First-principles data

| Compound | Symmetry | System | Method | Remark | Result |
|---|---|---|---|---|---|
| silver interstitial in amorphous Zr41Si11N48 | - | relaxed from the largest voids, mean over sites | r2SCAN meta-GGA | a learned potential made the glass | Bader charge of Ag at its equilibrium site -0.30 e; atoms-in-molecules (AIM) volume of Ag at its stable site 20.4 Å³; magnetic moment of Ag at rest 0 μ_B; separation of the silver atom from its closest neighbor in the relaxed state 2.40 angstrom |
| TiSi | Pnma | Ag migration by the interstitial mechanism, axes b < c < a | r2SCAN meta-GGA | - | Bader charge on Ag at the saddle point -0.96 e; transition-state silver magnetic moment 0 μ_B; relaxation volume at the saddle point 27.5 Å³; shortest Ag–Si separation in the transition-state geometry 2.26 angstrom; shortest Ag–Ti separation in the transition-state geometry 2.27 angstrom |
| silver interstitial in amorphous TiO2 | - | charge +2, mean over cells' lowest sites | r2SCAN meta-GGA | a learned potential made the glass; charge or spin leaves the guest in some cells | Bader charge on the Ag atom 0.98 e; net magnetic moment (spin) 1 μ_B |
| an extra Ag atom in amorphous SiOCN with 11% H | - | charge 0, mean over cells' lowest sites | r2SCAN meta-GGA | the glass is a bond-switching model | Bader charge on the Ag atom 0.08 e; net magnetic moment (spin) 1 μ_B |
| an extra Ag atom in amorphous AlN | - | charge -1, mean over cells' lowest sites | r2SCAN meta-GGA | a learned potential made the glass | Bader charge on the Ag atom -0.85 e; net magnetic moment (spin) 0.0 μ_B |
| Ag substituting for Zr in amorphous ZrB2 | - | mean over sites | r2SCAN meta-GGA | a learned potential made the glass | Bader charge on the Ag atom -0.06 e; Bader atomic volume of Ag 17.0 Å³; on-site magnetic moment of Ag 0 μ_B; nearest-neighbor distance of Ag 2.35 angstrom |
| V2N | P-31m, No. 162 | Ag diffusion by exchange with a vacancy, on V's site, paired with a vacancy of V | r2SCAN meta-GGA | - | Bader charge on Ag at the saddle point -0.30 e; transition-state silver magnetic moment 0 μ_B; relaxation volume at the saddle point 2.4 Å³; shortest Ag–N separation in the transition-state geometry 2.20 angstrom; shortest Ag–V separation in the transition-state geometry 2.68 angstrom |